{"compound": "otherwise H-saturated Si(110)", "system": "reaction C2H4(g) → C2H4* (addition to dangling bonds; one C atom bonds to each site) at two top atoms that face each other across a trough (bare Ge and bare Ge), 1.25 nm² supercell", "method": "r2SCAN+rVV10", "length of the new C-Ge bond in the product (shorter of two) [Å]": 2.01, "length of the new C-Ge bond in the product (longer of two) [Å]": 2.01}